Simulation summary

| Crystal | Symmetry | Theory | Atomic volume [Å³/atom] |
|---|---|---|---|
| InScN2 | P3m1 | PET-MAD-S 1.6 (machine-learned potential) | 15.0 |